crystal & symmetry & case & method & remark & result \\
\hline
clean Co(0001) surface & - & C atom (in C4H10Al; bonded to 3 H and C; one of 2 alike) of reacted AlEt3 (split into C4H10Al (on Co) and C2H5 (on Co)), at a coverage of 1.19/nm² & r2SCAN ΔSCF on r2SCAN+rVV10 geometries & not checked against measurements; other products may be lower & core-level C 1s binding-energy shift (relative to C bonded to 3 H and C in gaseous AlEt3, after adding the adsorbate-free surface's work function) -1.04 eV; initial-state part of the C 1s shift (relative to C bonded to 3 H and C in gaseous AlEt3, after adding the adsorbate-free surface's work function) 0.92 eV; final-state (screening) part of the C 1s shift (relative to C bonded to 3 H and C in gaseous AlEt3, after adding the adsorbate-free surface's work function) -1.96 eV \\
bare TiN(100) & - & C atom (bonded to O, and to Ti of the surface) of intact adsorbed CO, coverage 0.86 per nm² & RPBE ΔSCF on r2SCAN+rVV10 geometries & not checked against measurements & ΔBE(C 1s) vs. C bonded to O in CO(g) (adsorbate-free surface work function Φ added) -7.98 eV \\
dimerized (100) surface of Si$_{0.5}$Ge$_{0.5}$ with (2×1) periodicity and one hydrogen atom adsorbed on each dimer atom & - & C atom (in C5H9N2, which has no bond to the surface; bonded to H and 2 N) of reacted 1,3-dimethylimidazol-2-ylidene (turned into C5H9N2 (with H from the slab, with no bond to the surface)), at a coverage of 0.82/nm² & r2SCAN ΔSCF on r2SCAN+rVV10 geometries & not checked against measurements; one random arrangement of the alloy; other products may be lower; a charge-transfer final state, so the main line may lie higher & core-level C 1s binding-energy shift (relative to C bonded to 2 N in gaseous IMe) 1.12 eV; final-state (screening) part of the C 1s shift (relative to C bonded to 2 N in gaseous IMe) -2.19 eV \\
alpha-quartz SiO$_2$(0001) bearing 9.7 geminal silanol groups per square nanometer & - & C atom (in CH2; bonded to 2 H, and to O and Si of the surface) of reacted CH2 (turned into CH3O (with OH from the slab, on Si)), at a coverage of 0.70/nm² & PBEsol ΔSCF on r2SCAN+rVV10 geometries & not checked against measurements; other products may be lower & C 1s binding energy shift relative to C bonded to 4 H in gas-phase CH$_4$ 0.84 eV \\
bare Rh(111) & - & C atom (in CH3Ga; bonded to 3 H and Ga) of reacted GaMe3 (split into CH3Ga (on Rh) and 2 × CH3 (on Rh)), coverage 1.01 per nm² & PBEsol ΔSCF on r2SCAN+rVV10 geometries & not checked against measurements; other products may be lower & ΔE$_B$(C 1s) relative to gas-phase TMGa (C bound to 3 H and Ga), with Φ of the adsorbate-free surface added to the adsorbate's E$_B$ -0.55 eV \\
bare Si(100), with buckled dimers (p(2×2)) & - & C atom (bonded to 3 H and O) of intact adsorbed SiMe3(OMe), coverage 0.85 per nm² & r2SCAN ΔSCF on r2SCAN+rVV10 geometries & not checked against measurements; at best metastable, as a reacted form is lower; less sure, as electrons probably drifted into a level that the hole pulls down & core-level C 1s binding-energy shift (relative to C bonded to 3 H and O in gaseous SiMe3(OMe)) -0.14 eV; final-state (screening) part of the C 1s shift (relative to C bonded to 3 H and O in gaseous SiMe3(OMe)) -2.18 eV \\
bare a-InGaZnO$_4$ & - & C atom (in C2H6Al; bonded to 3 H and Al, and to Zn of the surface) of reacted AlMe3 (split into C2H6Al (on O and Zn) and CH3 (on In)), at a coverage of 0.86/nm² & HSE06 ΔSCF on r2SCAN+rVV10 geometries & not checked against measurements; one small patch, and a learned potential made the glass; other products may be lower & C 1s core-level shift with respect to C bound to 3 H and Al in gaseous TMA 0.66 eV \\
clean Ru(0001) surface & - & C atom (bonded to 2 H and C, and to 2 Ru of the surface) of intact adsorbed (2,4-dimethylpentadienyl)(ethylcyclopentadienyl)ruthenium, at a coverage of 0.99/nm² & PBEsol ΔSCF on r2SCAN+rVV10 geometries & not checked against measurements; partly dissociated, with a bond stretched by over 18% & core-level C 1s binding-energy shift (relative to C bonded to 2 H, C and Ru in gaseous Ru(EtCp)(dmpd), after adding the adsorbate-free surface's work function) 0.45 eV \\
bare Cu(111) & - & C atom (bonded to 2 H and 2 C) of intact adsorbed EtCOOH, coverage 1.14 per nm² & r2SCAN ΔSCF on r2SCAN+rVV10 geometries & not checked against measurements; the hole is probably overscreened in this small cell; a charge-transfer final state, so the main line may lie higher & core-level C 1s binding-energy shift (relative to C bonded to 2 H and 2 C in gaseous EtCOOH, after adding the adsorbate-free surface's work function) -0.34 eV; final-state (screening) part of the C 1s shift (relative to C bonded to 2 H and 2 C in gaseous EtCOOH, after adding the adsorbate-free surface's work function) -1.46 eV \\
am-Al$_2$O$_3$ with a surface F concentration of 7.2 at./nm² & - & C atom (bonded to 3 H, and to Al of the surface) of intact adsorbed AlMe3, at a coverage of 0.90/nm² & PBEsol ΔSCF on r2SCAN+rVV10 geometries & not checked against measurements; one small patch, and a learned potential made the glass; the surface is metastable, as it has a lower form; partly dissociated, with a bond stretched by over 18%; at best metastable, as a reacted form is lower; a bond of the surface opens & C 1s core-level shift with respect to C bound to 3 H and Al in gaseous TMA 1.02 eV \\
Ir(111)-(2×2) with 0.25 ML of O in fcc sites & - & C atom (in C14H17Ru; bonded to 3 C and Ru; one of 2 alike) of the adsorbed product of the step Ru(EtCp)2 → C14H17Ru* + H* (Ru(EtCp)2 dissociates at a C-H bond of an ethyl's CH3), at a coverage of 0.98/nm² & PBEsol ΔSCF on r2SCAN+rVV10 geometries & not checked against measurements; the product may have lower forms & core-level C 1s binding-energy shift (relative to C bonded to 3 C and Ru in gaseous Ru(EtCp)2, after adding the adsorbate-free surface's work function) -0.15 eV \\
Mo(110)-(2×1) with 0.5 ML of O in threefold hollow sites & - & C atom (in C3H9Si; bonded to 3 H and Si; one of 3 alike) of reacted SiMe3(OEt) (split into C3H9Si (on O) and C2H5O (on Mo)), at a coverage of 0.89/nm² & PBEsol ΔSCF on r2SCAN+rVV10 geometries & not checked against measurements; other products may be lower & core-level C 1s binding-energy shift (relative to C bonded to 3 H and Si in gaseous SiMe3(OEt), after adding the adsorbate-free surface's work function) -0.54 eV \\
clean C54-TiSi$_2$(001) slab & - & C atom (bonded to 2 H, C and Ga; one of 2 alike) of intact adsorbed GaEt3, at a coverage of 0.64/nm² & PBEsol ΔSCF on r2SCAN+rVV10 geometries & not checked against measurements; the thin slab distorts; the surface is metastable, as it has a lower form; at best metastable, as a reacted form is lower & core-level C 1s binding-energy shift (relative to C bonded to 2 H, C and Ga in gaseous GaEt3, after adding the adsorbate-free surface's work function) -1.86 eV \\
bare (10$\bar{1}$0) face of AlN & - & C atom (in C4H12NSi; bonded to 3 H and Si; one of 2 alike) of reacted SiMe2(NMe2)2 (split into C4H12NSi (on Al and N) and C2H6N (on Al)), at a coverage of 1.08/nm² & HSE06 ΔSCF on r2SCAN+rVV10 geometries & not checked against measurements; other products may be lower & C 1s binding energy shift relative to C bonded to 3 H and one Si in gas-phase SiMe2(NMe2)2 -0.57 eV \\
HfO$_2$($\bar{1}$11) (monoclinic, clean surface) & - & C atom (in C2H5S; bonded to 2 H, C and S) of reacted EtSH (split into C2H5S (on Hf) and H (on O)), at a coverage of 0.76/nm² & HSE06 ΔSCF on r2SCAN+rVV10 geometries & not checked against measurements; other products may be lower & core-level C 1s binding-energy shift (relative to C bonded to 2 H, C and S in gaseous EtSH) -1.44 eV \\
β-Si3N4(0001) with 6.0 NH2 and 6.0 NH per nm² & - & C atom (in C8H8O2Ru; bonded to 2 H and 2 C; one of 2 alike) of the adsorbed product of the step Ru(chd)(CO)3 → Ru(chd)(CO)2* + CO (chd = 1,3-cyclohexadiene), coverage 0.67 per nm² & PBEsol ΔSCF on r2SCAN+rVV10 geometries & not checked against measurements; the product may have lower forms & core-level C 1s binding-energy shift (relative to C bonded to 2 H and 2 C in gaseous Ru(chd)(CO)3) -1.93 eV \\
bare NiSi(010), in the setting Pnma, whose b is the shortest axis & - & C atom (in C4H10Al; bonded to 2 H, C and Al) of reacted AlEt3 (split into C4H10Al (on Ni) and C2H5 (on Si)), coverage 0.89 per nm² & RPBE ΔSCF on r2SCAN+rVV10 geometries & not checked against measurements; the thin slab distorts; the surface is metastable, as it has a lower form; other products may be lower & core-level C 1s binding-energy shift (relative to C bonded to 2 H, C and Al in gaseous AlEt3, after adding the adsorbate-free surface's work function) -1.06 eV \\
SiO$_2$/4H-SiC (polar faces) & - & C atom (bonded to 4 Si at 1.86 to 1.91 Å; 2.2 Å from the defect's centre; 3.8 Å into the 4H-SiC from the interface at the Si face (0001) of 4H-SiC) at interstitial H (charge -1; 2.5 Å into the 4H-SiC from the interface at the Si face (0001) of 4H-SiC) in a stack & PBEsol ΔSCF on HSE06 geometries & atoms' shifts narrowly missed their lab check; one small model of the interface & ΔE$_B$(C 1s) relative to the same atom in the defect-free system -0.68 eV; C 1s chemical shift due to initial-state effects, relative to the same atom in the defect-free system -0.69 eV; screening part of the defect-induced C 1s core-level shift (same atom, with vs. without the defect) 0.01 eV \\
monoclinic ZrO2 & P21/c & C on O's site next to Ge on Zr's site, charge +2, on the O site with 3 Zr at 2.05 to 2.16 Å, atom: C with 2 O at 1.28 to 1.29 Å and 1 Ge at 1.94 Å, part of the defect & PBEsol ΔSCF on r2SCAN geometries & such values missed their lab check; less sure, as charge may have moved towards the hole & C 1s binding energy minus that of interstitial carbon in charge state +4 -3.12 eV \\
bare (110) face of GaAs & - & C atom (in C3H9Si; bonded to 3 H and Si; one of 3 alike) of the adsorbed product of the step SiMe3(NMe2) → SiMe3* + NMe2*, at a coverage of 0.74/nm² & HSE06 ΔSCF on r2SCAN+rVV10 geometries & not checked against measurements; the product may have lower forms & E$_B$(C 1s) − E$_B$(C 1s of C bonded to 3 H and one Si in SiMe3(NMe2) gas) -0.76 eV \\
adsorbate-free CoSi$_2$(111) cut to expose an intact Si-Co-Si sandwich layer & - & C atom (in CH3Cl2Si; bonded to 3 H and Si) of reacted SiMeCl3 (split into CH3Cl2Si (on Co and Si) and Cl (on Co and Si)), at a coverage of 0.91/nm² & PBEsol ΔSCF on r2SCAN+rVV10 geometries & not checked against measurements; other products may be lower & core-level C 1s binding-energy shift (relative to C bonded to 3 H and Si in gaseous SiMeCl3, after adding the adsorbate-free surface's work function) -1.84 eV \\
bare (110) face of RuAl & - & C atom (in C4H4S; bonded to H and 2 C, and to Ru of the surface) of reacted thiophene (rearranged), at a coverage of 1.00/nm² & PBEsol ΔSCF on r2SCAN+rVV10 geometries & not checked against measurements; other products may be lower & core-level C 1s binding-energy shift (relative to C bonded to H and 2 C in gaseous thiophene, after adding the adsorbate-free surface's work function) -1.25 eV \\
bare (110)-oriented surface of rutile-structured TiO$_2$ & - & C atom (in C2H6N; bonded to 3 H and N; one of 2 alike) of the adsorbed product of the step SiMe3(NMe2) → SiMe3* + NMe2*, at a coverage of 0.87/nm² & PBEsol ΔSCF on r2SCAN+rVV10 geometries & not checked against measurements; the product may have lower forms & E$_B$(C 1s) − E$_B$(C 1s of C bonded to 3 H and one N in SiMe3(NMe2) gas) -0.13 eV \\